Calculated properties

With rev-vdW-DF2, we obtain for GeClBr (space group C2/m) (at 2 GPa) a mean electron mass of 0.41 m_e.
With DFT-r2SCAN, we obtain for Ag9Cu (space group P4/m) a volume of 16.8 Å³/atom.
Calculations on Pt2CoAl3 (space group P4/mmm) with DFT-r2SCAN yield a lattice constant a of 2.822 Å, a lattice constant c of 10.03 Å, a density of 11.01 g/cm³ and a mean distance to the nearest neighbour of 2.566 Å.
With PET-MAD-S 1.6 (machine-learned potential), we obtain for In2TiF6 (space group P-3m1) (remark: doubtful: the cell is unstable against strain in DFT) an elastic constant C44 of 14.20 GPa, a Poisson's ratio (Hill average) of 0.367, a longitudinal speed of sound in a polycrystal of 3.504 km/s, a transverse speed of sound in a polycrystal of 1.607 km/s and an elastic Debye temperature of 214.0 K.
With PET-OMat-S (machine-learned potential), we obtain for Sr2Ag2PtO2Se2 (space group I4/mmm) an elastic constant C44 of 19.79 GPa, a Poisson's ratio (Hill average) of 0.320, a longitudinal speed of sound in a polycrystal of 3.852 km/s, a transverse speed of sound in a polycrystal of 1.981 km/s and an elastic Debye temperature of 244.6 K.
Calculations on palmierite-type Ba3Nb2O8 (space group R-3m) (at 1.5 GPa) with M08-SO yield a calculated band gap of 8.26 eV.
Calculations on C10H10Fe (space group P2_1/c) (at 3 GPa) with r2SCAN+D3(BJ) yield a longest distance from Fe to its first shell of neighbours of 2.030 Å and a change in volume of -13.99 %.
Calculations on K2Sb2SSe3 (space group P1) (at 6 GPa) with DFT-HSE06 yield a lattice constant a of 5.912 Å, a lattice constant b of 6.108 Å, a lattice constant c of 7.010 Å, a density of 4.892 g/cm³, a mean distance to the nearest neighbour of 2.639 Å and a shortest distance from Sb to its first shell of neighbours of 2.405 Å.
Calculations on H4PbNCl3 (space group R3) with DFT-HSE06 yield a calculated band gap of 3.47 eV.
With DFT-r2SCAN, we obtain for Pd3Pt2Fe3 (space group R-3m) (remark: not the ground state) a density of 12.71 g/cm³, a mean distance to the nearest neighbour of 2.546 Å, a lattice constant a of 4.330 Å, a lattice constant c of 21.18 Å and a mean distance from the Pd site to its first shell of neighbours of 2.806 Å.
Calculations on CaMgAl4 (space group F-43m) with DFT-r2SCAN yield a volume of 19.9 Å³/atom.
Calculations on FePd4Pt4 (space group C2/m) with DFT-PBEsol yield a density of 16.07 g/cm³, a mean distance to the nearest neighbour of 2.687 Å, a lattice constant a of 8.665 Å, a lattice constant b of 3.880 Å, a lattice constant c of 8.174 Å and a β of the conventional cell of 108.3 °.
With DFT-PBEsol, we obtain for Cr4Mg (space group I4/m) an elastic constant C33 of 368.9 GPa, an elastic constant C44 of 38.83 GPa, a Poisson's ratio (Hill average) of 0.365, a longitudinal speed of sound in a polycrystal of 6.476 km/s, a transverse speed of sound in a polycrystal of 2.982 km/s and an elastic Debye temperature of 433.6 K.
Calculations on Pt2PdMn3 (space group P3m1) (no spin) with rev-vdW-DF2 yield a density of states within about 0.4 eV of the Fermi level of 1.458 states/eV per atom.
Calculations on TaMo2C2 (space group R-3m) with LDA (VWN) yield a density of states within about 0.2 eV of the Fermi level of 0.486 states/eV per atom.
Calculations on Cs2IrCl2Br4 (space group I4/mmm) with DFT-r2SCAN yield a density of states within about 0.2 eV of the Fermi level of 0.703 states/eV per atom, a spin polarisation near the Fermi level of -94.73 % and a largest spin moment on one atom of 0.607 μB.